DFT results

AlThI [P$\bar{3}$m1] was studied in r2SCAN+rVV10, where its energy of formation equals -0.92 eV/atom.

LaTiPO [P4/nmm] was studied in r2SCAN, where its energy of formation equals -2.32 eV/atom.

Within r2SCAN+rVV10, BiZnO$_2$F [P2$_1$/m] is found to have an energy of formation of -1.80 eV/atom.

Within r2SCAN, Y$_3$Rh$_9$Si$_2$Bi$_3$ [P$\bar{6}$2m] is found to have an energy of formation of -0.74 eV/atom.